r²SCAN+rVV10 predicts that cesium thallium zinc chloride (CsTlZnCl4) in P21/m has a field gradient Vzz (Zn) of 1.40 ×10²¹ V/m², a field gradient's asymmetry (Zn) of 0.24, a quadrupole coupling size (Zn) of 4.12 MHz and a highest NQR line (Zn) of 1.22 MHz.
DFT (r2SCAN) gives calcium manganese platinum silicide (Ca2MnPt4Si3) in P-4m2 a field gradient Vzz (Ca) of 1.16 ×10²¹ V/m², a field gradient's asymmetry (Ca) of 0.10, a quadrupole coupling size (Ca) of 1.14 MHz, a highest NQR line (Ca) of 0.244 MHz, a field gradient Vzz (Mn) of 2.88 ×10²¹ V/m² and a field gradient's asymmetry (Mn) of 0.00.
r²SCAN+rVV10 gives platinum titanium sulfide (PtTiS4) in P2/m a field gradient Vzz (Ti) of -1.18 ×10²¹ V/m², a field gradient's asymmetry (Ti) of 0.64, a quadrupole coupling size (Ti) of 7.04 MHz and a highest NQR line (Ti) of 1.44 MHz.
r²SCAN+rVV10 gives lithium thallium barium chloride (LiTlBaCl4) in P21/m a field gradient Vzz (Li) of -0.051 ×10²¹ V/m², a field gradient's asymmetry (Li) of 0.67, a quadrupole coupling size (Li) of 0.049 MHz, a highest NQR line (Li) of 0.026 MHz, a field gradient Vzz (Tl) of -4.30 ×10²¹ V/m² and a field gradient's asymmetry (Tl) of 0.34.
DFT (r2SCAN) gives As2SbSc6Te3 in C2/m a field gradient Vzz (Sb) of 2.25 ×10²¹ V/m², a field gradient's asymmetry (Sb) of 0.09, a quadrupole coupling size (Sb) of 29.5 MHz, a highest NQR line (Sb) of 8.83 MHz, a field gradient Vzz (As) of -1.06 ×10²¹ V/m² and a field gradient's asymmetry (As) of 0.09.
DFT (r2SCAN) predicts that Ti2RhIn intermetallic in P4/mmm has a field gradient Vzz (Ti) of 0.60 ×10²¹ V/m², a field gradient's asymmetry (Ti) of 0.00, a quadrupole coupling size (Ti) of 3.60 MHz, a highest NQR line (Ti) of 0.771 MHz, a field gradient Vzz (Rh) of 1.95 ×10²¹ V/m² and a field gradient's asymmetry (Rh) of 0.00.
DFT (r2SCAN) gives strontium thallium silicide (Sr2TlSi2) in Cmmm a field gradient Vzz (Sr) of -2.07 ×10²¹ V/m², a field gradient's asymmetry (Sr) of 0.64, a quadrupole coupling size (Sr) of 15.3 MHz, a highest NQR line (Sr) of 2.46 MHz, a field gradient Vzz (Tl) of 20.1 ×10²¹ V/m² and a field gradient's asymmetry (Tl) of 0.63.
r²SCAN+rVV10 gives Cl4Cs6Po in Cmcm a field gradient Vzz (Po) of -21.4 ×10²¹ V/m² and a field gradient's asymmetry (Po) of 0.10.